Computed values

We ran r2SCAN+U shifted to the HSE06 gap on rhombohedral Ca3FeRhO6 [R-3c, rhombohedral] and found that its ordinary-ray index of refraction at a wavelength of 589 nm is 2.14 and its refractive index n in the crystallographic c direction at λ = 589 nm is 2.49. We ran r2SCAN shifted to the HSE06 gap+SOC on monoclinic PbZnP2O7 [P21/c, monoclinic] and found that its refractive index at 589 nm nearly normal to the ab plane is 1.81, its RI at 589 nm (along b) is 1.82 and its n(589 nm) at 10° from the a axis is 1.84. We ran r2SCAN shifted to the HSE06 gap+SOC on monoclinic potassium hexabromotellurate and found that its RI at 589 nm (along b) is 2.42, its refractive index at 589 nm nearly normal to the bc plane is 2.42 and its index of refraction at 589 nm for light polarized 5° from the c-axis is 2.43. When rhombohedral NiZrF6 [R-3, rhombohedral] is calculated with r2SCAN+U shifted to the HSE06 gap, the ordinary-ray index of refraction at a wavelength of 589 nm is 1.51 and the refractive index n in the crystallographic c direction at λ = 589 nm is 1.52. When monoclinic K2TcI6 (potassium hexaiodotechnetate(IV)) [P21/c, monoclinic] is calculated with r2SCAN+rVV10 shifted to the HSE06 gap, the index of refraction at 589 nm for light polarized 50° from the c-axis is 2.97, the RI at 589 nm (along b) is 3.08 and the n(589 nm) at 15° from the a axis is 3.10. When C10H17NO5S [P-1] is calculated with r2SCAN+rVV10 shifted to the HSE06 gap, the n(589 nm) at 36° from the a axis is 1.59, the refractive index at 589 nm for light polarized at 36° to b is 1.60 and the refractive index at 589 nm for light polarized at 54° to b is 1.63. When monoclinic FrTiCl3 [C2/m, monoclinic] is calculated with r2SCAN+U+rVV10 shifted to the HSE06 gap, the real part of the refractive index for E ∥ a at 589 nm is 1.80, the RI at 589 nm (along b) is 1.81 and the refractive index n in the crystallographic c direction at λ = 589 nm is 2.03. When trigonal RbTlCeCl6 [P-31c, trigonal] is calculated with r2SCAN+rVV10 shifted to the HSE06 gap, the ordinary-ray index of refraction at a wavelength of 589 nm is 1.96 and the refractive index n in the crystallographic c direction at λ = 589 nm is 1.90. We ran r2SCAN+rVV10 shifted to the HSE06 gap on monoclinic LiPaBr5 [C2/c, monoclinic] and found that its n(589 nm) at 53° from the a axis is 1.76, its RI at 589 nm (along b) is 1.80 and its index of refraction at 589 nm for light polarized 25° from the c-axis is 1.80. We ran r2SCAN shifted to the HSE06 gap on trigonal Ca3Mg2Cu2As4 [P-3m1, trigonal] and found that its ordinary-ray index of refraction at a wavelength of 589 nm is 3.79 and its refractive index n in the crystallographic c direction at λ = 589 nm is 3.48. We ran r2SCAN+U shifted to the HSE06 gap on PbIn2UBr8 [P-1] and found that its n(589 nm) at 35° from the a axis is 2.03, its index of refraction at 589 nm for light polarized 11° from the c-axis is 2.16 and its refractive index at 589 nm for light polarized at 39° to b is 2.38. When monoclinic Li3BiZn2O6 [C2/m, monoclinic] is calculated with r2SCAN shifted to the HSE06 gap, the refractive index at 589 nm nearly normal to the ab plane is 1.99, the RI at 589 nm (along b) is 2.05 and the n(589 nm) at 6° from the a axis is 2.06. We ran r2SCAN+U shifted to the HSE06 gap on Li2FeV(PO4)2 [P21/m] and found that its index of refraction at 589 nm for light polarized 10° from the c-axis is 1.71, its RI at 589 nm (along b) is 1.72 and its n(589 nm) at 10° from the a axis is 1.74. We ran r2SCAN+U shifted to the HSE06 gap on Cr2PaNpO8 [C2] and found that its RI at 589 nm (along b) is 2.25, its index of refraction at 589 nm for light polarized 22° from the c-axis is 2.28 and its n(589 nm) at 16° from the a axis is 2.54. When hexagonal RbKSe2 [P-62m, hexagonal] is calculated with r2SCAN+rVV10 shifted to the HSE06 gap, the ordinary-ray index of refraction at a wavelength of 589 nm is 1.83 and the refractive index n in the crystallographic c direction at λ = 589 nm is 2.29. When monoclinic Rb5LaMo4O16 [P2/m, monoclinic] is calculated with r2SCAN shifted to the HSE06 gap, the RI at 589 nm (along b) is 1.85, the n(589 nm) at 51° from the a axis is 1.85 and the index of refraction at 589 nm for light polarized 33° from the c-axis is 1.89. When BeSe [P4/nmm] is calculated with r2SCAN+rVV10 shifted to the HSE06 gap, the ordinary-ray index of refraction at a wavelength of 589 nm is 2.42 and the refractive index n in the crystallographic c direction at λ = 589 nm is 2.30. When orthorhombic MgZnSe2 [Pmn21, orthorhombic] is calculated with r2SCAN+rVV10 shifted to the HSE06 gap, the real part of the refractive index for E ∥ a at 589 nm is 2.38, the RI at 589 nm (along b) is 2.36 and the refractive index n in the crystallographic c direction at λ = 589 nm is 2.39. We ran r2SCAN shifted to the HSE06 gap on monoclinic Rb6Pd2O5 [Cm, monoclinic] and found that its n(589 nm) at 42° from the a axis is 3.03, its index of refraction at 589 nm for light polarized 42° from the c-axis is 1.80 and its RI at 589 nm (along b) is 2.11. We ran r2SCAN shifted to the HSE06 gap on rhombohedral Rb3B6O10Br [R3m, rhombohedral] and found that its ordinary-ray index of refraction at a wavelength of 589 nm is 1.63 and its refractive index n in the crystallographic c direction at λ = 589 nm is 1.60. When Ba5P8 [C2/m] is calculated with r2SCAN+rVV10 shifted to the HSE06 gap, the refractive index n in the crystallographic c direction at λ = 589 nm is 3.51, the RI at 589 nm (along b) is 3.35 and the refractive index along a* (λ = 589 nm) is 3.50. We ran r2SCAN+rVV10 shifted to the HSE06 gap on rhombohedral HfS2 (hafnium disulphide) [R-3m, rhombohedral] and found that its ordinary-ray index of refraction at a wavelength of 589 nm is 3.21 and its refractive index n in the crystallographic c direction at λ = 589 nm is 2.70. In experiments on HfS2 (P-3m1), the refractive index is 2.49. When monoclinic GaP2O6F [C2/c, monoclinic] is calculated with r2SCAN shifted to the HSE06 gap, the refractive index n in the crystallographic c direction at λ = 589 nm is 1.54, the RI at 589 nm (along b) is 1.56 and the refractive index along a* (λ = 589 nm) is 1.58. When Tl2PdCr2S6 [C2/m] is calculated with r2SCAN shifted to the HSE06 gap, the index of refraction at 589 nm for light polarized 45° from the c-axis is 2.86, the RI at 589 nm (along b) is 3.10 and the n(589 nm) at 29° from the a axis is 3.94.